First-principles data

| Compound | Method | Remark | Total dielectric constant (electronic + ionic) |
|---|---|---|---|
| a-Si-C-H (36 at.% C and 8 at.% H, balance Si, density 2.192 g/cm³) | DFT-r2SCAN | a learned potential made the glass | 12.307 |
| a-Si–C (92 at.% Si and 8 at.% C, density 2.266 g/cm³) | DFT-r2SCAN | a learned potential made the glass | 16.726 |
| a-Al0.61Si0.32Hf0.07O1.695 | DFT-r2SCAN | a learned potential made the glass | 7.239 |
| amorphous Hf63Y37 oxide | DFT-r2SCAN | a learned potential made the glass | 19.951 |
| amorphous Si56Al29B15 oxynitride with 50% N | DFT-r2SCAN | a learned potential made the glass | 7.334 |
| amorphous Si54Mg29Sr12B5 oxynitride with 25% N | DFT-r2SCAN | a learned potential made the glass | 8.094 |
| a-LaScAlHfOxNy (La:Sc:Al:Hf = 42:29:16:13, O:N = 88:12) | DFT-r2SCAN | a learned potential made the glass | 20.048 |
| a-Si0.53Ge0.47O2 | DFT-r2SCAN | a learned potential made the glass | 4.364 |
| a-Al0.8B0.2O1.5 | DFT-r2SCAN | a learned potential made the glass | 7.645 |
| amorphous Ge33Se67 | DFT-r2SCAN | a learned potential made the glass | 8.451 |
| a-Zr0.64Hf0.36O2 | DFT-r2SCAN | a learned potential made the glass | 21.752 |
| amorphous ZrO₂-Nb₂O₅-Al₂O₃ (molar ratio 73.4:16.5:10.1) | DFT-r2SCAN | a learned potential made the glass | 20.264 |
| a-Sn0.51Ga0.3Hf0.19O1.85 | DFT-r2SCAN | a learned potential made the glass | 13.706 |
| amorphous Hf28La26Si23Ta23 oxide | DFT-r2SCAN | a learned potential made the glass | 16.434 |
| a-Ge0.42Sb0.19Se0.39 | DFT-r2SCAN | a learned potential made the glass | 23.742 |
| a-Ge0.53Zr0.26Ti0.16Pb0.05O1.95 | DFT-r2SCAN | a learned potential made the glass | 13.260 |